DFT results

Compound & System & Method & Distance from Cu to O (the 2 nearest O) [Å] & Stretching force constant between Cu and O (the 2 nearest O) [eV/Å²] & Distance from Cu to Ga (the 2 nearest Ga) [Å] & Stretching force constant between Cu and Ga (the 2 nearest Ga) [eV/Å²] \\
\hline
β-Ga2O3 & point defect Cu_{i}, q = +1 & DFT (PBEsol) & 1.80 & 17.4 & 2.44 & 3.8 \\